HgSiTe (Pmn2₁)
functional: DFT (LDA)
ΔEf: 0.15 eV/atom

Y₂C₃N₆ (C2/m)
functional: DFT (r2SCAN)
ΔEf: -0.97 eV/atom

Be₄SeTe₃ (P4̄m2)
functional: mBEEF
ΔEf: -0.56 eV/atom

CdGa4Sb4Se (R3m)
functional: DFT (r2SCAN)
ΔEf: -0.33 eV/atom

K₃Rb₃TeS₂Se₃ (R3)
functional: DFT-PBEsol
ΔEf: -0.90 eV/atom

Pd₂WV (Cmmm)
functional: rMS-RPBEl
ΔEf: -0.11 eV/atom

fluorite-type PtSn2 (Fm-3m)
functional: WC
ΔEf: -0.48 eV/atom

ReAlSi (I4mm)
functional: DFT (r2SCAN)
ΔEf: -0.52 eV/atom

Au₂LaGe₂ (I4/mmm)
functional: hybrid DFT (HSE06)
remark: doubtful: it includes the strain energy of another functional's geometry
ΔEf: -0.66 eV/atom

Cu₃GeS₄ (I4̄2m)
functional: r²SCAN+SOC
ΔEf: -0.45 eV/atom

Heusler InCu₂Zr
functional: DFT-PBEsol
ΔEf: -0.27 eV/atom

Sn₂S₃Se (C2/m)
functional: PET-OMAD-S (machine-learned potential)
remark: doubtful: it includes the strain energy of another functional's geometry
ΔEf: -0.41 eV/atom

CuPdSc₂ (P4/mmm)
functional: optB88-vdW
ΔEf: -0.66 eV/atom

TaZr2W3C3 (P3m1)
functional: hybrid DFT (HSE06)
remark: doubtful: it includes the strain energy of another functional's geometry
ΔEf: -0.39 eV/atom

RbNaCaH4 (I4mm)
functional: rev-vdW-DF2
ΔEf: -0.32 eV/atom

TiHf₃N (Pm3̄m)
functional: rSCAN
ΔEf: -0.82 eV/atom

Be₂NaRbP₂ (P4mm)
functional: DFT (r2SCAN)
ΔEf: -0.50 eV/atom

In2GaAlP4 (R3m)
functional: AM05
ΔEf: -0.31 eV/atom

Ga₂Au₂LaSr (P3̄m1)
functional: DFT (r2SCAN)
ΔEf: -0.78 eV/atom

Ga₅InNPAs₄ (Pmm2)
functional: hybrid DFT (HSE06)
ΔEf: -0.36 eV/atom

Ca₂Sr₂Sb₂S (I4/mmm)
functional: DFT (LDA)
ΔEf: -1.43 eV/atom

PtVS₃Se (P3m1)
functional: rVV10
ΔEf: -0.62 eV/atom

Al₂Li₂Se₃Te (C2)
functional: r²SCAN+D3(BJ)-ATM
remark: doubtful: it includes the strain energy of another functional's geometry
ΔEf: -1.14 eV/atom

PbAu (P2₁/m)
functional: hybrid DFT (HSE06)
remark: doubtful: it includes the strain energy of another functional's geometry
ΔEf: -0.07 eV/atom

AgNi₄Sc (F4̄3m)
functional: hybrid DFT (HSE06)
remark: doubtful: it includes the strain energy of another functional's geometry
ΔEf: -0.23 eV/atom

CuPt-type AgPd
functional: RPA@r²SCAN
ΔEf: -0.10 eV/atom

AlSb₃S₂Se₄ (Cm)
functional: DFT (r2SCAN)
ΔEf: -0.38 eV/atom

HgTeSeS (C2/m)
functional: MACE-MPA-0+D3(BJ) (machine-learned potential)
remark: doubtful: it relaxed to a cell whose proportions differ from the given one's by over 8%
ΔEf: -0.09 eV/atom

Hf3Co6Al2In (Immm)
functional: mBEEF
remark: doubtful: it includes the strain energy of another functional's geometry
ΔEf: -0.58 eV/atom

Ni₂La₃O₆ (I4/mmm)
functional: hybrid DFT (HSE06)
remark: doubtful: it includes the strain energy of another functional's geometry
ΔEf: -2.65 eV/atom

LiZn2AlSe4 (I-42m)
functional: DFT-PBEsol
ΔEf: -0.86 eV/atom

ScRhZn2Cd2 (Imm2)
functional: DFT-PBEsol
ΔEf: -0.26 eV/atom